First-principles data

Calculations on volume diffusion of tungsten in molybdenum with r2SCAN meta-GGA (remark: this method missed its lab check) yield a relative energy of substitutional W, referenced to the most stable W state there of 0.00 eV and an energy of substitutional W paired with an Mo-site vacancy, relative to the lowest-energy W state there of 3.06 eV.
With DFT (PBEsol), we obtain for diffusion of W along the Cu(111)–β-Si₃N₄(0001) coincidence boundary (matched at 9:1 surface cells, rotated by 0°, Si3N4 strained by -0.3% and -0.3%) (remark: the same calculation in r2SCAN missed its lab check; an idealized interface) a relative energy of substitutional W, referenced to the most stable W state there of 0.00 eV, an energy of substitutional W paired with an Cu-site vacancy, relative to the lowest-energy W state there of 0.63 eV and an energy of the W interstitial/interstitialcy relative to the lowest-energy W configuration there of 0.43 eV.